Within r²SCAN, the (32-52) twin boundary of HCP Zr (remark: may include another fault beside the boundary; a lower structure may exist; may depend on the cell's size) is found to have a min. Zr-Zr interatomic distance, d_min of 2.67 Å.